Computed values

Formula; Symmetry; Functional; Result
H₂I₃; No. 43; r2SCAN+rVV10; "ω_p 5.57 eV; root mean square (RMS) electron velocity on the Fermi surface 8.56 ×10⁵ m/s; product of resistivity and mean free path 19.0 ×10⁻¹⁶ Ω m²; smallest intraband plasma frequency 1.49 eV; maximum plasma frequency 9.40 eV; product of bulk resistivity and mean free path (ρ_0λ) along the optimal axis 7.70 ×10⁻¹⁶ Ω m²"
Sc₂C (discandium carbide); No. 162; r2SCAN; "ω_p 1.93 eV; root mean square (RMS) electron velocity on the Fermi surface 1.99 ×10⁵ m/s; product of resistivity and mean free path 28.5 ×10⁻¹⁶ Ω m²; smallest intraband plasma frequency 1.78 eV; maximum plasma frequency 2.19 eV; product of bulk resistivity and mean free path (ρ_0λ) along the optimal axis 24.8 ×10⁻¹⁶ Ω m²"
Ca7Mg; Fm-3m; r2SCAN; "ω_p 4.04 eV; root mean square (RMS) electron velocity on the Fermi surface 4.53 ×10⁵ m/s; product of resistivity and mean free path 14.5 ×10⁻¹⁶ Ω m²"
intermetallic YZnIn₆; No. 123; r2SCAN; "ω_p 6.01 eV; root mean square (RMS) electron velocity on the Fermi surface 8.41 ×10⁵ m/s; product of resistivity and mean free path 12.0 ×10⁻¹⁶ Ω m²; smallest intraband plasma frequency 5.82 eV; maximum plasma frequency 6.38 eV; product of bulk resistivity and mean free path (ρ_0λ) along the optimal axis 11.2 ×10⁻¹⁶ Ω m²"
Ag3Zr3S8; R-3m; r2SCAN; "ω_p 1.67 eV; root mean square (RMS) electron velocity on the Fermi surface 2.57 ×10⁵ m/s; product of resistivity and mean free path 47.6 ×10⁻¹⁶ Ω m²; smallest intraband plasma frequency 1.51 eV; maximum plasma frequency 1.94 eV; product of bulk resistivity and mean free path (ρ_0λ) along the optimal axis 38.0 ×10⁻¹⁶ Ω m²"
Pd2TeO6; P42/mnm; r2SCAN; "ω_p 1.26 eV; root mean square (RMS) electron velocity on the Fermi surface 2.24 ×10⁵ m/s; product of resistivity and mean free path 75.9 ×10⁻¹⁶ Ω m²; smallest intraband plasma frequency 1.14 eV; maximum plasma frequency 1.32 eV; product of bulk resistivity and mean free path (ρ_0λ) along the optimal axis 73.7 ×10⁻¹⁶ Ω m²"
intermetallic YRh₄CuGa₂; No. 123; r2SCAN; "ω_p 3.74 eV; root mean square (RMS) electron velocity on the Fermi surface 4.45 ×10⁵ m/s; product of resistivity and mean free path 16.8 ×10⁻¹⁶ Ω m²; smallest intraband plasma frequency 3.23 eV; maximum plasma frequency 3.97 eV; product of bulk resistivity and mean free path (ρ_0λ) along the optimal axis 15.4 ×10⁻¹⁶ Ω m²"
barium magnesium gold silicide Ba₂MgAu₄Si₃; No. 115; r2SCAN; "ω_p 4.38 eV; root mean square (RMS) electron velocity on the Fermi surface 6.77 ×10⁵ m/s; product of resistivity and mean free path 18.4 ×10⁻¹⁶ Ω m²; smallest intraband plasma frequency 3.88 eV; maximum plasma frequency 4.61 eV; product of bulk resistivity and mean free path (ρ_0λ) along the optimal axis 16.4 ×10⁻¹⁶ Ω m²"
intermetallic NbPt₂; No. 71; r2SCAN; "ω_p 6.33 eV; root mean square (RMS) electron velocity on the Fermi surface 6.75 ×10⁵ m/s; product of resistivity and mean free path 8.70 ×10⁻¹⁶ Ω m²; smallest intraband plasma frequency 3.78 eV; maximum plasma frequency 8.42 eV; product of bulk resistivity and mean free path (ρ_0λ) along the optimal axis 5.04 ×10⁻¹⁶ Ω m²"
intermetallic RhCu₈Zn₆; No. 148; r2SCAN; "ω_p 5.41 eV; root mean square (RMS) electron velocity on the Fermi surface 6.32 ×10⁵ m/s; product of resistivity and mean free path 11.3 ×10⁻¹⁶ Ω m²; smallest intraband plasma frequency 4.96 eV; maximum plasma frequency 5.62 eV; product of bulk resistivity and mean free path (ρ_0λ) along the optimal axis 10.8 ×10⁻¹⁶ Ω m²"
lanthanum ruthenium rhodium germanide La₂Ru₃RhGe₄; No. 115; r2SCAN; "ω_p 3.71 eV; root mean square (RMS) electron velocity on the Fermi surface 4.95 ×10⁵ m/s; product of resistivity and mean free path 19.4 ×10⁻¹⁶ Ω m²; smallest intraband plasma frequency 3.03 eV; maximum plasma frequency 4.80 eV; product of bulk resistivity and mean free path (ρ_0λ) along the optimal axis 13.5 ×10⁻¹⁶ Ω m²"
intermetallic Ti₂PtGa; No. 123; r2SCAN; "ω_p 4.60 eV; root mean square (RMS) electron velocity on the Fermi surface 4.64 ×10⁵ m/s; product of resistivity and mean free path 11.2 ×10⁻¹⁶ Ω m²; smallest intraband plasma frequency 3.63 eV; maximum plasma frequency 5.02 eV; product of bulk resistivity and mean free path (ρ_0λ) along the optimal axis 9.43 ×10⁻¹⁶ Ω m²"
P₂SeZr; No. 6; r2SCAN+rVV10; "ω_p 0.67 eV; root mean square (RMS) electron velocity on the Fermi surface 2.48 ×10⁵ m/s; product of resistivity and mean free path 304 ×10⁻¹⁶ Ω m²; smallest intraband plasma frequency 0.39 eV; maximum plasma frequency 0.83 eV; product of bulk resistivity and mean free path (ρ_0λ) along the optimal axis 202 ×10⁻¹⁶ Ω m²"
Ti2NbBi; P4/mmm; r2SCAN; "ω_p 3.67 eV; root mean square (RMS) electron velocity on the Fermi surface 3.78 ×10⁵ m/s; product of resistivity and mean free path 14.7 ×10⁻¹⁶ Ω m²; smallest intraband plasma frequency 3.57 eV; maximum plasma frequency 3.86 eV; product of bulk resistivity and mean free path (ρ_0λ) along the optimal axis 13.8 ×10⁻¹⁶ Ω m²"
PdSn5As4; I4/mmm; r2SCAN; "ω_p 6.42 eV; root mean square (RMS) electron velocity on the Fermi surface 9.62 ×10⁵ m/s; product of resistivity and mean free path 12.3 ×10⁻¹⁶ Ω m²; smallest intraband plasma frequency 4.99 eV; maximum plasma frequency 7.03 eV; product of bulk resistivity and mean free path (ρ_0λ) along the optimal axis 10.5 ×10⁻¹⁶ Ω m²"
Pd2Cu3Zn4; C2/m; r2SCAN; "ω_p 7.50 eV; root mean square (RMS) electron velocity on the Fermi surface 10.5 ×10⁵ m/s; product of resistivity and mean free path 9.55 ×10⁻¹⁶ Ω m²; smallest intraband plasma frequency 6.54 eV; maximum plasma frequency 8.39 eV; product of bulk resistivity and mean free path (ρ_0λ) along the optimal axis 7.85 ×10⁻¹⁶ Ω m²"
Ba2RhZnN; P4/mmm; r2SCAN+rVV10; "ω_p 3.92 eV; root mean square (RMS) electron velocity on the Fermi surface 5.68 ×10⁵ m/s; product of resistivity and mean free path 19.1 ×10⁻¹⁶ Ω m²; smallest intraband plasma frequency 3.88 eV; maximum plasma frequency 4.01 eV; product of bulk resistivity and mean free path (ρ_0λ) along the optimal axis 17.7 ×10⁻¹⁶ Ω m²"
SrLaAuZn; P4mm; r2SCAN; "ω_p 3.61 eV; root mean square (RMS) electron velocity on the Fermi surface 4.69 ×10⁵ m/s; product of resistivity and mean free path 18.3 ×10⁻¹⁶ Ω m²; smallest intraband plasma frequency 2.39 eV; maximum plasma frequency 4.08 eV; product of bulk resistivity and mean free path (ρ_0λ) along the optimal axis 14.4 ×10⁻¹⁶ Ω m²"
La2Pd5Zn3; Ibam; r2SCAN; "ω_p 3.04 eV; root mean square (RMS) electron velocity on the Fermi surface 3.79 ×10⁵ m/s; product of resistivity and mean free path 21.9 ×10⁻¹⁶ Ω m²; smallest intraband plasma frequency 2.50 eV; maximum plasma frequency 3.49 eV; product of bulk resistivity and mean free path (ρ_0λ) along the optimal axis 18.3 ×10⁻¹⁶ Ω m²"
intermetallic W₂Ir₉Pt; No. 123; r2SCAN; "ω_p 5.28 eV; root mean square (RMS) electron velocity on the Fermi surface 5.31 ×10⁵ m/s; product of resistivity and mean free path 9.96 ×10⁻¹⁶ Ω m²; smallest intraband plasma frequency 3.63 eV; maximum plasma frequency 5.93 eV; product of bulk resistivity and mean free path (ρ_0λ) along the optimal axis 8.00 ×10⁻¹⁶ Ω m²"
calcium yttrium telluride Ca₂YTe₃; No. 71; r2SCAN+rVV10; "ω_p 3.35 eV; root mean square (RMS) electron velocity on the Fermi surface 6.09 ×10⁵ m/s; product of resistivity and mean free path 27.7 ×10⁻¹⁶ Ω m²; smallest intraband plasma frequency 3.05 eV; maximum plasma frequency 3.50 eV; product of bulk resistivity and mean free path (ρ_0λ) along the optimal axis 24.9 ×10⁻¹⁶ Ω m²"
ScPd2Pt5; I4/mmm; r2SCAN; "ω_p 4.29 eV; root mean square (RMS) electron velocity on the Fermi surface 3.18 ×10⁵ m/s; product of resistivity and mean free path 10.5 ×10⁻¹⁶ Ω m²; smallest intraband plasma frequency 3.04 eV; maximum plasma frequency 4.80 eV; product of bulk resistivity and mean free path (ρ_0λ) along the optimal axis 8.57 ×10⁻¹⁶ Ω m²"
barium zinc silicide Ba₄Zn₃Si; No. 25; r2SCAN; "ω_p 2.22 eV; root mean square (RMS) electron velocity on the Fermi surface 3.09 ×10⁵ m/s; product of resistivity and mean free path 32.9 ×10⁻¹⁶ Ω m²; smallest intraband plasma frequency 1.29 eV; maximum plasma frequency 3.11 eV; product of bulk resistivity and mean free path (ρ_0λ) along the optimal axis 18.0 ×10⁻¹⁶ Ω m²"
Sc3Ru4Ga; P4/mmm; r2SCAN; "ω_p 5.97 eV; root mean square (RMS) electron velocity on the Fermi surface 4.72 ×10⁵ m/s; product of resistivity and mean free path 7.99 ×10⁻¹⁶ Ω m²; smallest intraband plasma frequency 5.45 eV; maximum plasma frequency 6.21 eV; product of bulk resistivity and mean free path (ρ_0λ) along the optimal axis 7.36 ×10⁻¹⁶ Ω m²"
strontium nickel germanide Sr₂NiGe₂; No. 12; r2SCAN; "ω_p 3.11 eV; root mean square (RMS) electron velocity on the Fermi surface 3.87 ×10⁵ m/s; product of resistivity and mean free path 22.0 ×10⁻¹⁶ Ω m²; smallest intraband plasma frequency 1.82 eV; maximum plasma frequency 4.02 eV; product of bulk resistivity and mean free path (ρ_0λ) along the optimal axis 13.3 ×10⁻¹⁶ Ω m²"
zinc cobalt selenide ZnCo₄Se₈; No. 216; r2SCAN; "ω_p 2.26 eV; root mean square (RMS) electron velocity on the Fermi surface 2.36 ×10⁵ m/s; product of resistivity and mean free path 24.1 ×10⁻¹⁶ Ω m²"
Mg3Sn4; R-3m; r2SCAN; "ω_p 9.22 eV; root mean square (RMS) electron velocity on the Fermi surface 14.8 ×10⁵ m/s; product of resistivity and mean free path 8.75 ×10⁻¹⁶ Ω m²; smallest intraband plasma frequency 9.11 eV; maximum plasma frequency 9.28 eV; product of bulk resistivity and mean free path (ρ_0λ) along the optimal axis 8.71 ×10⁻¹⁶ Ω m²"
intermetallic RuCuZnGa; No. 216; r2SCAN; "ω_p 6.21 eV; root mean square (RMS) electron velocity on the Fermi surface 7.09 ×10⁵ m/s; product of resistivity and mean free path 9.83 ×10⁻¹⁶ Ω m²"
intermetallic Rh₃Cu₄; No. 139; r2SCAN; "ω_p 4.57 eV; root mean square (RMS) electron velocity on the Fermi surface 3.53 ×10⁵ m/s; product of resistivity and mean free path 9.97 ×10⁻¹⁶ Ω m²; smallest intraband plasma frequency 3.08 eV; maximum plasma frequency 5.15 eV; product of bulk resistivity and mean free path (ρ_0λ) along the optimal axis 7.80 ×10⁻¹⁶ Ω m²"
lithium iridium oxide Li₅IrO₆; No. 12; r2SCAN; "ω_p 1.37 eV; root mean square (RMS) electron velocity on the Fermi surface 1.43 ×10⁵ m/s; product of resistivity and mean free path 39.3 ×10⁻¹⁶ Ω m²; smallest intraband plasma frequency 1.07 eV; maximum plasma frequency 1.73 eV; product of bulk resistivity and mean free path (ρ_0λ) along the optimal axis 27.2 ×10⁻¹⁶ Ω m²"
lanthanum platinum germanide LaPt₃Ge₂; No. 194; r2SCAN; "ω_p 5.15 eV; root mean square (RMS) electron velocity on the Fermi surface 6.39 ×10⁵ m/s; product of resistivity and mean free path 12.8 ×10⁻¹⁶ Ω m²; smallest intraband plasma frequency 3.06 eV; maximum plasma frequency 5.92 eV; product of bulk resistivity and mean free path (ρ_0λ) along the optimal axis 10.1 ×10⁻¹⁶ Ω m²"
Y2Pd4AlSi3; P-4m2; r2SCAN; "ω_p 4.83 eV; root mean square (RMS) electron velocity on the Fermi surface 5.67 ×10⁵ m/s; product of resistivity and mean free path 12.7 ×10⁻¹⁶ Ω m²; smallest intraband plasma frequency 3.75 eV; maximum plasma frequency 5.29 eV; product of bulk resistivity and mean free path (ρ_0λ) along the optimal axis 10.6 ×10⁻¹⁶ Ω m²"